Calculated properties

Formula  System  Functional  Remark  Quadrupole coupling C_Q of ¹¹⁵In [MHz]
In-Zn-O in the amorphous phase (In:Zn at. ratio 2:1)  In atom (bonded to 5 O; 2.98 Å from the defect) at interstitial H (charge -1; as H on metal; nearest metals In at 1.9 Å, In at 2.0 Å, In at 2.2 Å, In at 3.0 Å and Zn at 3.3 Å)  HSE06 on r2SCAN geometries  such values missed their lab check, which had only other elements; a learned potential made the glass; usually not the lowest form at this charge; includes a lasting rearrangement of the glass  340
amorphous In-Ga oxide (In:Ga = 2:1)  In atom (bonded to 6 O; 3.87 Å from the defect) at an O vacancy holding two H (charge +2; as one H on metal and a hydroxyl; the missing O was bonded to 1 In and 2 Ga; nearest metals Ga at 2.0 Å, Ga at 2.1 Å, In at 2.4 Å, In at 3.0 Å and Ga at 3.7 Å)  HSE06 on r2SCAN geometries  such values missed their lab check, which had only other elements; a learned potential made the glass  208